Computed values

r2SCAN with HSE06 band edges predicts that a film of ZrIr<sub>3</sub> on Si(110) (remark: this method failed its lab check) has a Schottky barrier height for electrons of 0.35 eV and a Schottky barrier height for holes of 0.77 eV.
r2SCAN+rVV10 gives TiN(100) grown on K<sub>3</sub>OI(110) (remark: this method failed a lab check: work of separation) an ideal work of separation (W<sub>sep</sub>) of 0.29 J m-2.
a dielectric-dependent hybrid + spin-orbit coupling predicts that the interface of LaGa<sub>0.25</sub>Sc<sub>0.75</sub>O<sub>3</sub> with Ba<sub>0.5</sub>Ca<sub>0.5</sub>SnO<sub>3</sub> (substrate: PrScO<sub>3</sub>(001)) (remark: this method failed a lab check: barrier for electrons) has a conduction band step from LaGa<sub>0.25</sub>Sc<sub>0.75</sub>O<sub>3</sub> to Ba<sub>0.5</sub>Ca<sub>0.5</sub>SnO<sub>3</sub> of -3.051 eV.
r2SCAN+rVV10 with HSE06 band edges predicts that AlGaAs<sub>2</sub>(112) [zincblende (110)] with a cubic CdS(110) overlayer, lattice match 2 (remark: not checked against measurements) has a valence band step from AlGaAs<sub>2</sub> to CdS of -1.24 eV and a conduction band step from AlGaAs<sub>2</sub> to CdS of -0.88 eV.
r2SCAN+rVV10 predicts that Tb(10-10) grown on SrWO<sub>4</sub>(001) (remark: this method failed a lab check: work of separation) has an ideal work of separation (W<sub>sep</sub>) of 1.08 J m-2.
r2SCAN+rVV10 with HSE06 band edges predicts that AlP(110) with a ScNiBi(110) overlayer has a valence band step from AlP to ScNiBi of 1.67 eV and a conduction band step from AlP to ScNiBi of -0.39 eV.
r2SCAN+rVV10 predicts that Mo(110)/anti-anatase-structured Mo<sub>2</sub>N(001) has a separation work of 4.32 J m-2, a min(W<sub>sep</sub>, 2γ_metal) of 4.32 J m-2, a contact angle θ of 74 deg and a metal–substrate distance of 2.17 Å.
r2SCAN meta-GGA predicts that a film of TiPt<sub>3</sub> on 3C-SiC(110) has an interfacial energy γ of 1.45 J m-2.